Simulation summary

Pb2MnAlO2(BO3)2 [P21/c] by hybrid DFT (HSE06) -> theoretical least direct gap 3.12 eV, theoretical band gap with spin-orbit coupling 2.99 eV
Tl2Rh2SnO6 [C2/m] by hybrid DFT (HSE06) -> theoretical least direct gap 2.09 eV, theoretical band gap with spin-orbit coupling 1.81 eV, theoretical least direct gap with spin-orbit coupling 1.97 eV
C12H13ClN2O3 [P2_1, monoclinic] by hybrid DFT (HSE06) -> theoretical least direct gap 4.26 eV, theoretical band gap with spin-orbit coupling 4.26 eV
Pd3NiRb2F12 [C2, monoclinic] by hybrid DFT (HSE06) -> theoretical least direct gap 2.54 eV
Na3DyBr6 [R3] by hybrid DFT (HSE06) (remark: 4f levels left out) -> theoretical least direct gap 5.87 eV
TaGaCa2O6 [C2/m, monoclinic] by hybrid DFT (HSE06) -> theoretical least direct gap 5.71 eV, theoretical band gap with spin-orbit coupling 5.69 eV, theoretical least direct gap with spin-orbit coupling 5.69 eV
C10H8O2 [P2_1, monoclinic] by hybrid DFT (HSE06) -> theoretical least direct gap 3.86 eV, theoretical band gap with spin-orbit coupling 3.70 eV
MoCu2RbBr8 [P-1, triclinic] by r²SCAN+U+rVV10 -> theoretical least direct gap 0.68 eV
RhLaF7 [P2_1/c, monoclinic] by DFT (r2SCAN) -> theoretical least direct gap 0.57 eV
CmVO4 [I4_1/amd, tetragonal] by hybrid DFT (HSE06) -> theoretical least direct gap 4.21 eV, theoretical band gap with spin-orbit coupling 3.49 eV
Pb2NaICl4 [C2/m, monoclinic] by hybrid DFT (HSE06) -> theoretical least direct gap 3.56 eV, theoretical band gap with spin-orbit coupling 2.71 eV, theoretical least direct gap with spin-orbit coupling 2.83 eV
C12H10Cl2N2S2 [P2_1/c, monoclinic] by hybrid DFT (HSE06) -> theoretical least direct gap 3.82 eV, theoretical band gap with spin-orbit coupling 3.57 eV
C11H23FeN2SSi2 [P-1, triclinic] by hybrid DFT (HSE06) -> theoretical least direct gap 3.25 eV
CsCmS4 [P4/nbm, tetragonal] by hybrid DFT (HSE06) -> theoretical least direct gap 2.42 eV, theoretical band gap with spin-orbit coupling 2.06 eV
ZrBa4O6 [R-3c, rhombohedral] by hybrid DFT (HSE06) -> theoretical least direct gap 4.58 eV, theoretical band gap with spin-orbit coupling 4.58 eV
OsPbF6 [P-1, triclinic] by DFT (r2SCAN) -> theoretical least direct gap 0.83 eV, theoretical band gap with spin-orbit coupling 0.76 eV
TlYS2O8 [P-3m1, trigonal] by hybrid DFT (HSE06) -> theoretical least direct gap 6.65 eV, theoretical band gap with spin-orbit coupling 6.35 eV, theoretical least direct gap with spin-orbit coupling 6.35 eV
CsKNaCl3 [P21/m] by hybrid DFT (HSE06) -> theoretical least direct gap 6.06 eV, theoretical band gap with spin-orbit coupling 6.05 eV
Zr2AmCeO7 [Imma, orthorhombic] by hybrid DFT (HSE06) -> theoretical least direct gap 2.49 eV
Lu2O4 [C2/m, monoclinic] by hybrid DFT (HSE06) -> theoretical least direct gap 5.96 eV, theoretical band gap with spin-orbit coupling 5.87 eV
CdYTlCl6 [P-31c, trigonal] by r²SCAN+rVV10 -> theoretical least direct gap 4.00 eV, theoretical band gap with spin-orbit coupling 3.95 eV
Co2RbSbCl8 [R-3, rhombohedral] by hybrid DFT (HSE06) -> theoretical least direct gap 3.81 eV, theoretical band gap with spin-orbit coupling 3.70 eV
Na2K2IO6 [C2/m, monoclinic] by hybrid DFT (HSE06) -> theoretical least direct gap 1.25 eV, theoretical band gap with spin-orbit coupling 1.16 eV
C6H8Cl4N4Pt [C2/c] by hybrid DFT (HSE06) -> theoretical least direct gap 3.25 eV, theoretical band gap with spin-orbit coupling 3.30 eV, theoretical least direct gap with spin-orbit coupling 3.30 eV